Ge(110):H (1 H per top Ge), etch step (*Ge)(*GeH)Ge(OH)2 + HF(g) → (*GeH)GeF(OH)2 + *GeH (HF breaking the Ge-Ge back bond; once the site has reacted with 1 H2O), 1.36 nm² cell by HSE06-D3(BJ)//r2SCAN+rVV10 (remark: its k-points omit Γ, so the gap may be too wide) → calculated thin-slab bandgap (before the etch step, surface states included) 2.39 eV, highest occupied orbital energy of the initial slab on the absolute vacuum scale -5.19 eV, slab LUMO energy vs. vacuum before the reaction step -2.81 eV, calculated gap between the highest occupied and lowest unoccupied levels of the thin slab with adsorbed products, including surface states 2.46 eV
substitutional Ag at a top-layer Si site of the Si/Ti-terminated Ti₅Si₃(0001) surface, Ag relaxes off the site by rev-vdW-DF2 (remark: this method missed its lab check on pure metals) → energy to replace one silicon atom with silver using the elemental solids as reservoirs 1.74 eV, seg. energy (ref. like site at depth 5.1 Å, negative favors this site) -1.05 eV
*CH₂CH₂NH₂ → *CHCH₂NH₂ + *H on the Co/Si-terminated CoSi₂(110) facet by RPBE//rev-vdW-DF2 → ETS − EIS, with the adsorbed reactant as initial state 0.96 eV
volume diffusion of Pd in fcc Rh by RPBE (remark: the same calculation in r2SCAN missed its lab check) → Qd, including any defect formation 3.31 eV
bare β-Si3N4(10-10), surface N atom (bonded to 3 Si; 2.0 Å below the adsorbate-free surface's top heavy atom) beside reacted acetic acid (split into C2H3O2 (on Si) and H (on N)), coverage 0.76 per nm² by r2SCAN+rVV10 (remark: other products may be lower) → length of the shortest nitrogen–silicon bond 1.73 Å, d_max(N–Si) 1.75 Å
HfZrO₄ (HZO) (Pc), defect pair of Ga substituting for Hf and N substituting for O (Ga_Hf–N_O), polar orthorhombic phase, Hf and Zr in alternate (001) planes, charge +2, on the O site with 2 Hf at 2.12 to 2.24 Å and 2 Zr at 2.15 to 2.26 Å, atom: N with 2 O at 1.44 to 1.47 Å, 1 Ga at 1.96 Å and 2 Zr at 2.44 to 2.84 Å, part of the defect by r2SCAN ΔSCF (remark: such values missed their lab check) → N 1s core-level binding energy shift relative to substitutional N on the O site in charge state -1 6.37 eV, initial-state contribution to the N 1s core-level shift relative to substitutional N on the O site in charge state -1 5.88 eV, final-state component of the N 1s CLS (vs. N_O with q = -1) 0.49 eV
IrH(PF₃)₃ + N₂O → IrH(O)(PF₃)₃ + N₂ (O transfer, gas phase) by ωB97X-D3(BJ) → net charge on the Ir atom in reactant 1 by Hirshfeld partitioning -0.23 e, reacting N-O bond distance in reactant 2 1.18 Å, MBO(N–O) for the reacting bond in the second reactant 1.74, Hirshfeld charge of the reacting N atom in the second reactant 0.22 e
amorphous ZrO2, reaction Zr-O + HBr → Zr-Br + H-O of one molecule with one Zr-O bond, lowest found in a search over such bonds by r2SCAN on r2SCAN+rVV10 geometries (remark: the same calculation in r2SCAN+rVV10 missed its lab check on reaction energies; a learned potential made the glass; the search is unsure in glasses with a metal; the attacked bond doesn't fully break) → net reaction energy E_rxn (reference: molecule in vacuum and empty glass matrix, negative values favorable) -0.02 eV
diamond(111), with one H on each top C atom, ordered monolayer of the alkyne C10H18 (C-H* + R-C≡CH → C-CH=CHR*, R = octyl), 3.65 molecules per nm², 1 per cell by rev-vdW-DF2 (remark: this kind of calculation missed its lab check) → z_max(molecules) − z_max(uncoated surface), excluding H atoms 9.5 Å
cubic boron arsenide, defect pair of As on the B site and Be substituting for B (As_B–Be_B), in its lowest form at each charge by HSE06 hybrid DFT (remark: not checked against measurements) → lowest principal elastic dipole moment at charge -1 and EF = Ev (positive sign: defect expands the lattice) 15.0 eV, P2 (principal elastic dipole components ordered P1 ≤ P2 ≤ P3, positive = expansive), q = -1, EF = E_VBM 23.2 eV, highest elastic dipole principal value for the defect with charge -1, Fermi level at the top of the valence band (expansion positive) 24.2 eV
non-crystalline InGaZnO₄ formed by cooling at 3 kelvin per picosecond, Ga atom (bonded to 5 O; 2.55 Å from the defect) at an O vacancy holding one H (charge +1; as H on metal; the missing O was bonded to 1 In, 1 Ga and 1 Zn; nearest metals Zn at 1.8 Å, In at 2.0 Å, Ga at 2.5 Å, Ga at 3.3 Å and In at 3.7 Å) by HSE06 on r2SCAN geometries (remark: such values missed their lab check; a learned potential made the glass) → NQCC C_Q for Ga-71 22.2 MHz
HfO2 (Pca21), F on O's site next to Y on Hf's site, charge +1, spin 1/2, on the O site with 3 Hf at a mean 2.10 Å, about C1 symmetry, nucleus: Y with 6 O at 2.19 to 2.36 Å and 1 F at 2.20 Å, part of the defect, 2.36 Å from the atom with the most spin by PBEsol on HSE06 geometries (remark: the electron may be partly the host's own) → N↑ − N↓ in the atom's Voronoi cell -0.002 electrons
amorphous mixed oxide of indium, gallium and zinc in the atomic proportions 3:2:1, Ga atom (bonded to 4 O; 3.16 Å from the defect) at an O vacancy with one H 2.9 Å away (charge -1; as H on metal; the missing O was bonded to 1 In, 1 Ga and 2 Zn; the metals nearest to the vacant site are Ga at 1.7 Å, In at 1.9 Å, Zn at 2.2 Å, Zn at 2.3 Å and In at 3.6 Å) by r2SCAN meta-GGA (remark: such values missed their lab check; a learned potential made the glass; it may ionize in a larger cell; metals trap two of the electrons, and in HSE06 such forms are almost never as stable as charge +1) → NQCC C_Q for Ga-71 8.3 MHz, electric field gradient asymmetry parameter 0.61
hexagonal gallium nitride, Ir substituting for Ga (Ir_Ga), charge 0, spin 1, about Cs symmetry, nucleus: Ga with 4 N at 1.93 to 1.96 Å, 3.2 Å from the atom with the most spin by PBEsol on HSE06 geometries → ⁶⁹Ga quadrupole coupling constant 3.36 MHz, N↑ − N↓ in the atom's Voronoi cell 0.005 electrons
unsupported (110) slab of rutile TiO₂ (space group P42/mnm) containing 6 cation layers, 2×1 cell, bare, doped with 1 Sr for Ti and 1 O vacancy per 38 Å² cell, dopants in the outermost cation layer by PBEsol on r2SCAN+rVV10 geometries (remark: the same calculation in r2SCAN+rVV10 missed its lab check) → dopant segregation energy referenced to the mid-film site, negative when segregation is favored -1.377 eV per Sr
pristine Ru(0001), ordered monolayer of the phosphonic acid C18H39O3P (R-PO(OH)2 → RPO3* + H2, R = octadecyl) by BEEF-vdW on rev-vdW-DF2 geometries (remark: this kind of calculation missed its lab check) → SAM packing density with the lowest energy per adsorbate (3.17 vs 3.97 vs 4.54) 3.97 molecules/nm²
amorphous mixed oxide of indium, gallium and zinc in the atomic proportions 1:1:2, O atom (neighbours Zn at 2.03 Å (which has 4 O), In at 2.11 Å (6 O), Ga at 2.15 Å (5 O), In at 2.31 Å (4 O), Zn at 2.45 Å (5 O); 3.26 Å from the defect) at an O vacancy holding one H (charge -1; as H on metal; the missing O was bonded to 1 In, 1 Ga and 2 Zn; nearest metals In at 2.0 Å, Zn at 2.0 Å, Zn at 2.1 Å, Ga at 2.2 Å and Zn at 3.4 Å) by HSE06 on r2SCAN geometries (remark: such values missed their lab check; a learned potential made the glass; metals trap two of the electrons, and in HSE06 such forms are almost never as stable as charge +1) → ¹⁷O C_Q 3.01 MHz, electric field gradient asymmetry parameter 0.36
hydroxylated wurtzite ZnO(0001), with 5.6 bridging OH per nm², reaction O-SnBr3* + H2O → O-SnBr2(OH)* + HBr (co-reactant's ligand exchange; following O-H* + SnBr4 → O-SnBr3* + HBr; the grafted Sn is bonded to one O and one OH of the surface), 1.08 nm² cell by r2SCAN+rVV10 (remark: other bonds change too; the polar slab has an unscreened field; the reference surface relaxed to a lower form; the saddle covers only part of the step; the saddle may be that of another motion) → zero-point energy correction to the activation energy from the adsorbed state -0.08 eV, ZPE correction to the transition state energy, referenced to the separated reactants 0.06 eV
pristine Al(111), Ru atom (in O3Ru; bonded to 3 O, and to Al of the surface) of reacted RuO4 (split into O3Ru (on Al) and O (on Al)), coverage 0.91 per nm² by RPBE ΔSCF on r2SCAN+rVV10 geometries (remark: its lab check passed, but had no case like this; its calibration, in a metal, may not carry over; other products may be lower; less sure for a transition metal in a compound) → Ru 3d5/2 binding energy (referenced to the Fermi level, calibrated to one measured line) 280.40 eV
clean AlN(101̄0) surface, etch step CF4(g) → CF2 (on 1 N) + 2 F (each on 1 Al), with the surface's Al-N formed, and Al-N parted (CF4 breaking its C-F bond), 0.93 nm² cell by rev-vdW-DF2//r2SCAN+rVV10 (remark: not checked against measurements; a lower path may exist; crowded by its periodic images) → forward barrier from the adsorbed state 0.94 eV, saddle-point energy relative to the separated-reactant asymptote 0.68 eV, ΔE‡_rev 5.86 eV, overall forward barrier (maximum energy rise between any two states in reaction order) 0.94 eV
single Cr adatom at a close-packed step on the Cu(100) surface by r2SCAN+rVV10 → distance to the closest Cu atom at the foot of the step 2.57 Å, atoms-in-molecules (Bader) charge at the step foot 0.57 e, magnitude of the Hirshfeld-partitioned spin moment at the step foot 4.37 Bohr magnetons
gaseous SiCl(NHMe), name: chloro(methylamido)silicon by binary-encounter-Bethe (BEB) theory on G0W0 levels//ωB97X-D3(BJ) (remark: not checked against measurements) → electron-impact TICS at 10 eV 0.106 Å², electron-impact TICS at 12 eV 0.739 Å², electron-impact TICS at 15 eV 2.34 Å², electron-impact TICS at 20 eV 5.25 Å², electron-impact TICS at 30 eV 9.16 Å², electron-impact TICS at 50 eV 12.1 Å²
amorphous In-Zn mixed oxide with a molar In-to-Zn ratio of 2:1, In atom (with a share of the trapped electrons; neighbours O at 2.14, 2.15, 2.15 and 2.21 Å; nearest metal In at 2.73 Å; 2.3 Å from the defect) at an O vacancy holding one H (charge -1; as H on metal; the missing O was bonded to 3 In; nearest metals In at 1.7 Å, In at 2.3 Å, In at 2.5 Å, In at 3.0 Å and In at 3.0 Å) by HSE06 ΔSCF on r2SCAN geometries (remark: not checked against measurements; a learned potential made the glass; the structure isn't a minimum in HSE06; it may ionize in a larger cell; metals trap two of the electrons, and in HSE06 such forms are almost never as stable as charge +1; without the cell's charged background, about 0.2 eV higher per unit of positive charge) → In 3d binding energy relative to the average for indium in the defect-free film -0.32 eV
amorphous In-Zn mixed oxide with a molar In-to-Zn ratio of 1:2, Zn atom (bonded to 4 O; to 5 O without the defect; 3.90 Å from the defect) at interstitial H (charge -1; as H on metal; nearest metals Zn at 1.6 Å, Zn at 1.8 Å, Zn at 2.5 Å, In at 2.9 Å and Zn at 3.3 Å) by LAK on r2SCAN geometries (remark: such values missed their lab check; a learned potential made the glass; usually not the lowest form at this charge) → ⁶⁷Zn C_Q 18.6 MHz